Simulation summary

At the r²SCAN+rVV10 level, a shorted capacitor of tetragonal (P4mm) BaTiO3 (001) on SrO-ended SrRuO3(001) and under Pt(001) (17 cation planes thick, ending in TiO2, cubic perovskite SrRuO3 and fcc Pt strained to fit the film, abrupt single-domain model, polarized away from the top interface, at the interface that the polarization points toward) (remark: not checked against measurements) shows an areal density of contacts from the film's Ti to the electrode's Sr of 25.4 per nm², a shortest length of contacts from the film's Ti to the electrode's Sr of 3.41 Å, a mean length of contacts from the film's Ti to the electrode's Sr of 3.41 Å, an areal density of contacts from the film's Ba to the electrode's Sr of 6.4 per nm², a shortest length of contacts from the film's Ba to the electrode's Sr of 4.00 Å and a mean length of contacts from the film's Ba to the electrode's Sr of 4.00 Å.